DFT results

[rev-vdW-DF2//r2SCAN+rVV10] disordered RuO2 layer on Ru(0001), with 3.8 OH per nm² (a model of ruthenium's native oxide), reaction RuO4 → RuO3* + O*, surface cell area 1.57 nm² (remark: r2SCAN+rVV10 missed its lab check on barriers; a structure isn't fully relaxed; includes a rearrangement of the surface; its electronic state is in doubt; one patch of a glass that a learned potential made): activation barrier (from the adsorbed state) = 0.76 eV